Simulation summary

Compound	Symmetry	Case	observed	Functional	Remark	Result
cubic strontium hafnate	Pm3̄m	-	band gap = 6.1 eV (cubic perovskite)	DFT (r2SCAN)	-	calculated VBM–CBM gap 4.37 eV
alpha-zinc sulphate	-	Zn-site Al, at the chemical potential limit most favorable to the defect	-	r2SCAN with HSE06 band edges	further charges may be stable; By its imaginary polar vibration the perfect crystal would distort at 0 K, and these numbers are for the undistorted form	formation energy in the +1 charge state with the Fermi level at the valence band maximum -2.40 eV
ErBi₂O₄Cl	P4/mmm	Er-on-Bi antisite defect, at the chemical potential limit most favorable to the defect	-	r2SCAN with HSE06 band edges	further charges may be stable	defect formation energy E^f for a mid-gap Fermi level 0.42 eV
Zn₃MnSe₄	I4̄2m	(110) slab, top layer ZnMnSe₂, then Zn₂Se₂, from the bulk band edges	-	DFT (r2SCAN)	-	CBM depth below vacuum 3.86 eV
Zr₃Ti₂Ga₃	P6₃/mcm	(0001) slab, top layer 2 Ti, then Zr₃Ga₃	-	DFT (r2SCAN)	-	work function 3.27 eV
ScPSe₃S	P1̄	-	-	hybrid DFT (HSE06)	-	calculated bandgap in the monolayer limit 2.27 eV
BaAg₂SnSe₄	I222	missing Ba atom, at the chemical potential limit most favorable to the defect	-	r2SCAN+rVV10 with HSE06 band edges	-	defect formation energy E^f for a mid-gap Fermi level -0.29 eV
Ru₆AlSi₅	Immm	(011) slab, top layer Ru, then Si, Ru, Si and Ru	-	DFT (r2SCAN)	-	work function 4.10 eV